Simulation summary

r²SCAN run on Hf6RuSi2 (space group P-62m) finished: imaginary part of the interband dielectric function at 3 eV = 16, imaginary part of the interband dielectric function at 5 eV = 11
r2SCAN+rVV10 run on La4GeBiS2 (space group P2/m, no. 10) finished: volume-normalised absorption cross-section of a small spherical particle in water over 400–700 nm = 13 μm²/μm³, volume-normalised absorption cross-section of a small spherical particle in water over 700–1350 nm = 7.3 μm²/μm³
r2SCAN+rVV10 run on C6H14ClNO (space group P21, no. 4) finished: hole effective mass along b = 4.6 m0
r²SCAN run on CaZn11Ge (space group C2/m) finished: Bader partial charge averaged over Ca sites = 1.35 e, Bader partial charge averaged over Zn sites = -0.07 e, Bader partial charge averaged over Ge sites = -0.58 e
r2SCAN+U run on CuFe2(PO4)3 (space group R-3c, no. 167) finished: CBM effective mass = 4.50 m0
r²SCAN run on TiCu4Ag (space group F-43m, no. 216) finished: enthalpy of formation = -0.03 eV/atom
r²SCAN run on WNi2Rh (space group I-4m2) finished: reflectance (λ = 450 nm) = 63 %, reflectance (λ = 550 nm) = 59 %, reflectance (λ = 633 nm) = 60 %, reflectance (λ = 650 nm) = 60 %
r²SCAN run on ScHfP2 (space group I41/amd) finished: interband ε_2 averaged over 800–2500 nm = 8.7
r²SCAN run on Mo2Ru6B (space group Fm-3m, no. 225) finished: imaginary part of the interband dielectric function at 3 eV = 29, imaginary part of the interband dielectric function at 5 eV = 8.8
r²SCAN run on Sc4RuZnGa2 (space group R-3m, no. 166) finished: interband ε_2 averaged over 800–2500 nm = 34
r²SCAN run on La3NiGa8Al2 (space group Pmmm, no. 47) finished: La 5d partial density of states at the Fermi level per eV per La atom = 0.53, La 4f partial density of states at the Fermi level per eV per La atom = 0.062, Ni 3d partial density of states at the Fermi level per eV per Ni atom = 0.12, Ga 4s partial density of states at the Fermi level per eV per Ga atom = 0.012, Ga 4p partial density of states at the Fermi level per eV per Ga atom = 0.15, Al 3p partial density of states at the Fermi level per eV per Al atom = 0.15
r2SCAN+U run on GdYb2VO6 (space group C2/m) finished: magnetization M = 0.70 μB per atom